gaseous IrClBr2 (name: dibromochloroiridium) was studied in ωB97X-D3(BJ), where its minimum Hirshfeld spin population on any Br atom equals 0.13 and its highest Hirshfeld atomic spin density on any Br atom equals 0.27.
Within ωB97X-D3(BJ), gaseous Ta(NEt)Br3⁻ (doublet, anion of: tribromo(ethylimido)tantalum) is found to have a minimum Hirshfeld spin population on any Br atom of 0.02 and a highest Hirshfeld atomic spin density on any Br atom of 0.09.